DFT results

Crystal	Symmetry	Theory	Theoretical electronic band gap [eV]
hexagonal Sc$_3$N	P6$_3$/mcm, No. 193	HSE12	0.00